Simulation summary

1. Sn2TiO4(100) slab (space group P42/mbc): r2SCAN+U specific surface energy 0.30 J/m²